DFT results

Within PBE0-D3(BJ)/SMD//B3LYP-D4, Si-H cleavage in SiH(NH2)2-H + OH⁻ (aq) (model cluster of hydrogen-rich nitride or polysilazane) (3 added explicit waters, c(etchant) = 1 mol/L, associative path instead of the lowest path located) (remark: this method missed its lab check) is found to have a Gibbs free energy of activation ΔG‡ at 25 °C for the greatest climb from the reactants or any previously reached minimum of 58.8 kJ mol⁻¹. Within DFT-r2SCAN, a Zn atom (bonded to 4 O; 3.95 Å from the defect) at interstitial H (charge -1; as H on metal; nearest metals Ga at 1.6 Å, Zn at 1.8 Å, Ga at 2.9 Å, Ga at 3.2 Å and Zn at 3.2 Å) in gallium zinc oxide (amorphous, 2 Ga per 1 Zn) (remark: not checked against measurements; a learned potential made the glass; usually not the lowest form at this charge; without the cell's charged background, about 0.2 eV higher per unit of positive charge; with the core hole its sign may differ) is found to have a Zn 1s BE shift (initial state only) vs. mean Zn BE of the defect-free film of -0.49 eV and an initial-state Zn 1s core-level binding energy shift relative to the same atom in the defect-free structure of -0.15 eV. An In atom (with a share of the trapped electrons; neighbours O at 2.16, 2.18, 2.19 and 2.27 Å; nearest metal In at 2.83 Å; 2.3 Å from the defect) at an O vacancy holding one H (charge -1; as H on metal; the missing O was bonded to 3 In and 1 Zn; nearest metals In at 1.9 Å, Zn at 2.2 Å, In at 2.3 Å, In at 2.5 Å and Ga at 3.2 Å) in amorphous In-Ga-Zn oxide (In:Ga:Zn = 4:1:1) was studied in LAK ΔSCF on r2SCAN geometries (remark: not checked against measurements; a learned potential made the glass; it may ionize in a larger cell; metals trap two of the electrons, and in HSE06 such forms are almost never as stable as charge +1; without the cell's charged background, about 0.2 eV higher per unit of positive charge), where its In 3d XPS binding energy shift vs. the mean over In atoms in the defect-free film equals -0.64 eV. The reaction O-H* + O-B(OH)2* → (O)2B(OH)* + H2O (condensation; following O-H* + BCl3 → O-BCl2* + HCl and then O-BCl2* + H2O → O-BCl(OH)* + HCl and then O-BCl(OH)* + H2O → O-B(OH)2* + HCl; the grafted B is bonded to one O of the surface) on amorphous SiO2 with 4.1 OH/nm² (in-plane supercell area 1.45 nm²) was studied in RPBE//r2SCAN+rVV10 (remark: not checked against measurements; one patch of a glass that a learned potential made), where its reaction barrier equals 0.80 eV and its barrier for the back reaction of the adsorbed products equals 0.95 eV.